{"compound": "YCoB", "space_group": "P4/nmm", "method": "r²SCAN+rVV10", "N(E_F) [per eV per atom]": 0.43}